Relaxed structures from a DFT study of interstitial O near the interface of amorphous HfO2 on amorphous In3GaZn2O8

They can include metastable forms and reference structures, such as a clean host or a free molecule. Learned potentials proposed many of the starting structures, and made any amorphous part.

A periodic cell (Ga10Hf40In30O161Zn20, charge -1, net moment 1 μB), relaxed in HSE06:
261
Lattice="11 0 0 0 11 0 0 0 26.6804" pbc="T T T"
O 5.234 3.324 0.053
In 1.87 9.19 0.18
O 4.351 5.774 0.321
O 4.216 0.108 0.545
O 3.63 8.302 0.718
Ga 0.78 4.066 0.76
In 9.579 1.786 0.95
O 10.473 5.454 0.956
Zn 4.867 1.784 1.137
O 0.506 7.786 1.117
O 6.832 9.814 1.357
O 7.006 5.413 1.457
Zn 6.907 7.561 1.495
O 0.927 10.328 1.63
O 8.88 7.52 1.678
In 10.046 9.358 1.793
O 1.915 5.059 1.934
O 0.451 2.636 1.986
Zn 5.691 4.117 2.034
In 3.706 6.569 2.063
In 4.799 9.673 2.063
O 9.325 0.221 2.436
In 8.838 5.377 2.393
Ga 0.751 6.45 2.414
In 1.723 0.966 2.518
O 3.352 2.196 2.51
O 5.979 2.307 2.747
O 8.997 3.279 2.734
O 5.389 7.691 2.875
Zn 7.478 10.742 2.925
O 3.137 10.422 3.201
Zn 2.908 3.899 3.297
O 2.199 7.246 3.301
O 4.545 5.039 3.367
O 10.494 5.981 3.664
Zn 7.55 2.493 3.815
O 5.754 10.653 3.849
Zn 4.516 1.198 3.865
O 10.778 9.069 3.875
In 10.834 3.346 3.988
In 1.851 9.091 4.013
O 0.542 1.247 4.329
O 7.888 5.91 4.345
O 8.223 9.287 4.288
In 5.574 6.428 4.64
In 9.333 7.549 4.594
In 9.858 10.869 4.629
O 1.727 3.891 4.821
O 8.16 0.99 4.858
O 3.43 1.349 5.456
In 6.564 9.611 5.545
O 7.009 3.215 5.667
O 9.766 3.788 5.671
Ga 8.107 4.744 5.835
O 3.732 6.755 5.863
O 6.452 7.63 6.089
O 1.906 9.035 6.05
In 1.487 1.296 6.251
In 2.492 5.125 6.302
O 6.184 5.285 6.375
O 9.854 7.965 6.547
O 4.659 9.681 6.528
O 10.703 0.013 6.583
In 7.647 1.463 6.822
Ga 3.434 8.317 6.786
Ga 4.186 0.422 6.858
Zn 5.479 3.488 6.97
Zn 0.294 9.145 7.088
O 7.521 10.417 7.2
O 5.579 1.507 7.32
O 3.769 4.117 7.526
O 8.71 5.362 7.48
O 0.964 5.525 7.572
In 10.478 4.017 7.715
Zn 6.155 6.703 7.781
O 2.67 0.419 7.876
O 0.791 2.338 7.926
Ga 9.069 7.101 7.93
O 9.021 2.293 8.092
In 10.291 0.564 8.602
O 3.022 8.069 8.592
O 7.541 7.729 8.774
O 6.244 3.675 8.91
O 0.561 9.743 8.949
Zn 1.373 6.661 9.104
In 7.063 9.877 9.151
O 10.325 7.029 9.272
Zn 5.466 1.464 9.377
Zn 2.063 2.067 9.396
In 4.373 4.438 9.54
In 2.683 10.003 9.481
O 5.359 6.391 9.55
O 4.908 10.5 9.602
O 7.288 1.033 9.795
In 8.029 3.341 9.78
O 10.01 4.247 9.813
O 9.122 10.042 9.779
O 3.936 2.454 9.912
O 2.752 5.652 10.238
Ga 10.52 8.773 10.311
O 10.448 1.253 10.527
In 3.843 7.364 10.623
O 2.272 0.537 10.772
Ga 9.779 5.924 10.795
O 1.172 7.798 10.81
In 7.012 7.08 10.872
O 7.976 5.279 11.143
O 6.519 9.067 11.092
O 1.626 3.046 11.182
In 8.607 0.583 11.325
O 9.124 7.669 11.348
O 3.469 9.145 11.512
Ga 5.087 10.167 11.546
In 10.616 3.068 11.653
O 8.504 2.712 11.777
Zn 0.746 0.379 11.886
In 3.547 1.95 11.944
O 4.035 4.063 12.126
In 2.057 4.854 12.092
O 10.82 9.678 12.113
O 10.858 5.245 12.171
O 5.395 0.903 12.261
O 5.279 6.776 12.363
In 1.34 8.3 12.81
Zn 8.088 4.269 12.908
O 8.034 10.642 13.029
In 9.115 8.766 13.122
O 10.782 1.502 13.174
Ga 4.993 5.148 13.205
O 2.262 6.47 13.447
O 2.594 0.999 13.563
O 5.162 9.841 13.621
O 6.415 4.165 13.761
O 1.213 3.889 13.929
O 10.666 7.539 13.931
Zn 5.807 8.015 13.879
O 7.667 7.698 14.061
Hf 6.348 0.39 14.197
Zn 3.365 10.368 14.346
O 9.27 4.624 14.4
Hf 0.08 5.628 14.387
Zn 9.794 0.719 14.75
Hf 1.188 2.033 14.692
O 2.248 8.767 14.683
O 4.357 5.331 14.96
O 5.241 1.939 15.07
O 8.067 0.434 15.393
Hf 3.12 6.965 15.378
O 0.492 10.939 15.395
Zn 8.314 6.727 15.543
O 4.896 7.972 15.632
O 10.446 2.426 15.69
Hf 5.851 3.911 15.729
O 1.534 5.824 15.94
O 5.824 10.742 16.135
O 2.476 2.402 16.219
O 10.045 5.975 16.254
O 3.112 10.749 16.293
O 7.518 2.82 16.351
Hf 9.282 3.897 16.409
O 6.991 5.446 16.368
Hf 1.383 9.735 16.674
Hf 4.355 1.236 16.818
O 7.663 7.943 17.05
Hf 5.82 8.923 17.163
Hf 7.812 0.939 17.314
O 4.706 3.401 17.309
O 2.499 7.839 17.285
O 10.809 8.303 17.398
O 0.136 4.113 17.611
Hf 0.652 6.433 17.688
O 9.492 10.685 17.674
Hf 2.013 3.329 17.906
O 8.646 4.654 18.206
O 5.958 1.27 18.279
O 9.253 2.073 18.253
Hf 7.095 6.018 18.336
O 5.318 7.371 18.392
Hf 9.047 8.81 18.353
O 4.524 9.879 18.511
O 7.237 10.032 18.498
O 1.311 10.676 18.47
O 3.381 1.908 18.664
O 2.207 5.171 18.738
O 0.911 2.136 19.122
Hf 10.51 0.561 19.228
O 6.001 4.797 19.321
Hf 5.263 2.982 19.418
Hf 10.053 3.677 19.425
Hf 3.643 8.142 19.371
O 10.696 5.887 19.508
O 8.36 7.177 19.484
O 1.526 7.711 19.744
O 10.031 9.476 20.027
Hf 5.941 10.688 20.029
Hf 2.53 0.672 20.078
O 6.849 2.393 20.471
Hf 1.559 5.781 20.646
O 4.543 1.024 20.698
O 9.839 1.934 20.693
O 8.726 4.487 20.737
O 3.664 6.585 20.68
O 2.755 9.702 20.73
O 5.125 9.018 20.873
O 0.677 0.181 20.981
O 0.492 4.016 21.008
O 4.354 3.66 21.149
Hf 9.332 6.332 21.137
Hf 0.759 9.072 21.207
O 7.366 10.621 21.39
O 2.327 1.928 21.705
O 0.148 6.961 21.891
Hf 0.328 2.168 22.048
Hf 7.495 3.434 21.972
O 8.108 7.633 22.069
Hf 4.441 5.457 22.221
O 6.461 5.167 22.357
O 2.305 5.581 22.523
Hf 4.177 2.134 22.647
Hf 3.987 9.066 22.576
Hf 8.362 9.548 22.648
O 2.052 8.489 22.811
O 10.373 9.411 22.839
O 4.186 0.005 23.067
O 8.89 5.407 23.072
O 6.212 2.272 23.241
O 4.987 7.304 23.214
O 8.902 2.625 23.263
O 0.448 0.812 23.619
O 4.099 4.017 23.643
Hf 7.271 6.607 23.747
O 0.433 3.316 23.785
Hf 1.386 6.806 23.828
O 7.4 8.668 24.201
O 8.698 10.89 24.269
Hf 9.701 4.217 24.537
O 3.254 1.874 24.611
Hf 7.576 1.641 24.677
O 3.949 9.074 24.748
Hf 10.745 10.268 24.743
O 10.977 5.853 24.933
O 5.802 5.707 24.969
O 2.893 6.251 25.007
O 6.092 0.16 25.108
Hf 4.005 0.046 25.17
Hf 1.122 1.956 25.194
O 0.57 8.342 25.228
O 8.002 3.486 25.45
O 8.456 6.239 25.475
O 1.925 10.757 25.466
Hf 3.858 4.303 25.617
Hf 4.621 7.334 25.58
Hf 7.393 9.856 26.026
O 10.765 0.738 26.161
O 10.571 3.208 26.209
O 2.145 3.5 26.294
Zn 6.926 4.826 26.298
Hf 10.083 7.101 26.333
O 9.404 9.197 26.304
O 6.28 8.104 26.378
O 7.966 0.962 26.593

A periodic cell (Ga10Hf40In30O160Zn20), relaxed in r2SCAN:
260
Lattice="11 0 0 0 11 0 0 0 26.6804" pbc="T T T"
O 7.922 0.983 0.025
O 5.228 3.259 0.007
In 1.861 9.202 0.215
O 4.399 5.737 0.307
O 4.141 0.078 0.545
Ga 0.82 4.085 0.742
O 3.63 8.264 0.723
In 9.618 1.852 0.957
O 10.501 5.457 0.969
Zn 4.743 1.781 1.103
O 0.502 7.801 1.137
O 6.833 9.79 1.288
O 7.024 5.431 1.444
Zn 6.933 7.568 1.513
O 0.834 10.36 1.611
O 8.892 7.503 1.675
In 9.936 9.39 1.807
Zn 5.761 4.047 1.902
O 1.964 5.053 1.924
O 0.465 2.677 1.991
In 3.72 6.516 2.05
In 4.801 9.624 2.014
Zn 7.221 0.467 2.165
In 8.847 5.364 2.403
Ga 0.768 6.44 2.395
O 9.214 0.277 2.451
In 1.659 0.974 2.517
O 6.238 2.213 2.483
O 3.379 2.16 2.553
O 8.991 3.27 2.802
O 5.409 7.664 2.907
O 3.095 10.403 3.171
Zn 2.943 3.883 3.305
O 4.624 4.938 3.303
O 2.214 7.214 3.314
O 5.758 10.774 3.595
O 10.549 5.912 3.676
Zn 4.318 0.996 3.87
Zn 7.525 2.514 3.93
O 10.762 9.077 3.869
In 10.841 3.408 4.022
In 1.834 9.062 4.025
O 0.481 1.26 4.331
O 7.894 5.961 4.331
O 8.224 9.136 4.369
In 5.595 6.36 4.585
In 9.437 7.5 4.62
In 9.735 10.868 4.587
O 1.765 3.905 4.818
O 7.974 0.899 4.973
In 6.671 10.014 5.313
O 3.405 1.287 5.498
O 6.968 3.265 5.679
O 9.729 3.842 5.693
O 3.783 6.824 5.75
Ga 8.046 4.804 5.874
O 1.959 9.083 6.069
In 1.455 1.2 6.259
In 2.507 5.198 6.269
O 6.308 5.692 6.369
O 4.807 9.639 6.399
O 9.92 7.918 6.585
O 10.651 10.978 6.558
Ga 3.507 8.331 6.771
Ga 4.213 0.363 6.888
In 7.588 1.529 6.948
Zn 5.444 3.595 6.882
Zn 0.321 9.143 7.082
O 7.479 10.419 7.207
O 5.517 1.557 7.369
O 3.796 4.233 7.526
O 0.952 5.559 7.532
O 8.698 5.352 7.559
In 10.497 4.012 7.72
O 2.691 0.319 7.892
O 0.809 2.302 7.932
Ga 9.111 7.097 7.974
O 9.056 2.339 8.102
Zn 6.454 6.027 8.224
In 10.261 0.56 8.586
O 3.055 8.038 8.558
O 6.326 4.026 8.773
O 7.515 7.63 8.755
O 0.519 9.748 8.943
Zn 1.384 6.676 9.072
In 7.015 9.727 9.095
O 10.368 7.037 9.318
Zn 5.397 1.323 9.401
Zn 2.062 2.029 9.399
In 2.632 9.922 9.527
In 4.333 4.434 9.595
O 4.927 10.405 9.591
O 7.264 1.191 9.719
O 9.054 10.036 9.75
In 8.002 3.357 9.792
O 10.02 4.252 9.835
O 5.35 6.355 9.818
O 3.962 2.433 9.888
O 2.673 5.636 10.227
Ga 10.501 8.792 10.319
O 10.418 1.231 10.527
In 3.766 7.344 10.721
O 2.276 0.525 10.766
Ga 9.773 5.922 10.819
O 1.282 7.905 10.772
In 6.991 7.092 11.09
O 6.584 9.107 11.139
O 1.635 3.017 11.185
O 7.975 5.274 11.179
In 8.526 0.578 11.276
O 9.139 7.678 11.373
O 3.486 9.172 11.578
Ga 5.11 10.147 11.588
In 10.601 3.056 11.652
O 8.479 2.701 11.796
Zn 0.739 0.389 11.876
In 3.551 1.944 11.954
O 4.053 4.082 12.083
In 2.039 4.838 12.11
O 10.815 9.688 12.095
O 5.42 0.907 12.231
O 10.861 5.26 12.192
O 5.239 6.826 12.486
In 1.359 8.335 12.821
Zn 8.086 4.247 12.934
O 8.042 10.671 13.036
O 10.792 1.503 13.172
Ga 4.976 5.151 13.23
In 9.127 8.802 13.156
O 2.283 6.486 13.433
O 2.6 0.993 13.574
O 5.184 9.858 13.652
O 6.402 4.159 13.764
O 1.215 3.894 13.945
O 10.681 7.562 13.948
O 7.667 7.634 13.996
Zn 5.814 8.036 13.97
Hf 6.358 0.414 14.219
O 9.266 4.623 14.406
Hf 0.071 5.641 14.402
Zn 3.377 10.374 14.358
Zn 9.787 0.715 14.719
Hf 1.186 2.032 14.706
O 2.261 8.772 14.704
O 4.331 5.308 14.983
O 5.218 1.943 15.066
O 8.081 0.404 15.401
Hf 3.126 6.963 15.388
O 0.485 10.93 15.378
Zn 8.309 6.719 15.532
O 10.435 2.41 15.69
Hf 5.842 3.907 15.739
O 4.893 7.977 15.675
O 1.528 5.838 15.942
O 5.834 10.753 16.148
O 2.476 2.403 16.225
O 7.514 2.806 16.337
O 10.032 5.979 16.263
O 3.109 10.749 16.299
Hf 9.279 3.889 16.411
O 6.98 5.452 16.362
Hf 1.371 9.735 16.669
Hf 4.352 1.226 16.83
O 7.669 7.957 17.02
Hf 5.83 8.937 17.19
Hf 7.818 0.929 17.32
O 4.7 3.41 17.324
O 2.518 7.836 17.309
O 10.819 8.303 17.389
O 0.138 4.107 17.607
Hf 0.654 6.436 17.701
O 9.509 10.678 17.666
Hf 2.017 3.327 17.918
O 8.632 4.64 18.207
O 5.964 1.273 18.282
O 9.247 2.068 18.259
Hf 7.085 6.015 18.334
Hf 9.054 8.803 18.344
O 5.324 7.375 18.406
O 4.518 9.897 18.52
O 7.25 10.033 18.51
O 1.313 10.668 18.47
O 3.379 1.893 18.667
O 2.212 5.174 18.744
O 0.903 2.131 19.13
Hf 10.507 0.55 19.234
O 6.001 4.802 19.345
Hf 3.618 8.144 19.341
Hf 5.262 2.981 19.415
Hf 10.05 3.669 19.424
O 10.685 5.876 19.504
O 8.355 7.171 19.471
O 1.498 7.704 19.735
O 10.021 9.461 20.034
Hf 5.959 10.705 20.045
Hf 2.536 0.652 20.077
O 6.843 2.373 20.482
O 4.545 1.023 20.707
O 9.825 1.926 20.705
O 8.726 4.477 20.741
Hf 1.554 5.775 20.651
O 3.658 6.606 20.675
O 2.761 9.68 20.725
O 5.16 9.034 20.885
O 0.677 0.166 20.985
O 0.494 4.012 21.011
O 4.323 3.652 21.125
Hf 9.33 6.329 21.127
Hf 0.754 9.062 21.212
O 7.403 10.662 21.389
O 2.328 1.911 21.704
O 0.14 6.955 21.898
Hf 0.331 2.156 22.041
Hf 7.513 3.406 21.977
O 8.104 7.639 22.053
Hf 4.445 5.444 22.183
O 6.464 5.143 22.335
O 2.311 5.578 22.524
Hf 4.178 2.121 22.636
Hf 3.997 9.047 22.561
Hf 8.359 9.556 22.641
O 2.049 8.488 22.816
O 10.364 9.412 22.853
O 8.889 5.401 23.071
O 4.199 10.986 23.061
O 4.989 7.279 23.209
O 6.216 2.263 23.27
O 8.902 2.607 23.294
O 0.441 0.804 23.611
O 4.098 4.008 23.614
Hf 7.258 6.595 23.713
O 0.446 3.317 23.775
Hf 1.391 6.802 23.832
O 7.339 8.665 24.163
O 8.66 10.888 24.306
Hf 9.713 4.212 24.526
O 3.246 1.862 24.589
Hf 7.555 1.656 24.728
Hf 10.748 10.262 24.75
O 3.954 9.056 24.751
O 5.807 5.668 24.941
O 10.983 5.845 24.937
O 2.889 6.23 25.022
Hf 3.988 0.03 25.155
O 6.074 0.169 25.156
Hf 1.121 1.955 25.182
O 0.572 8.337 25.236
O 8.027 3.493 25.494
O 8.455 6.273 25.465
O 1.9 10.748 25.46
Hf 3.88 4.278 25.587
Hf 4.624 7.303 25.558
Hf 7.376 9.796 25.963
O 10.732 0.763 26.143
O 10.6 3.236 26.205
O 2.178 3.47 26.299
Zn 7.008 4.924 26.272
Hf 10.1 7.108 26.335
O 9.391 9.191 26.294
O 6.295 8.042 26.372
